CaHfBi (P4/nmm) by r2SCAN+rVV10 => elastic constant (C11) 111 GPa, elastic constant (C12) 64.1 GPa, elastic constant (C13) 27.9 GPa, elastic constant (C33) 110 GPa, elastic constant (C44) 32.9 GPa, elastic constant (C66) 61.0 GPa